Task: estimate the r²SCAN result for tetragonal Ca4 Ga1 In3 in P4/mmm, No. 123.
Answer: absorption of a small sphere in water (400 to 700 nm) 24 μm²/μm³ and absorption of a small sphere in water (700 to 1350 nm) 5.8 μm²/μm³

Q: What does r²SCAN+rVV10 give for NaHgAuSe2 in Pccm?
A: The energy above hull is 44 meV/atom, the cohesive energy is 2.70 eV/atom, the density is 7.55 g/cm³ and the formation energy with spin-orbit coupling is -0.478 eV/atom.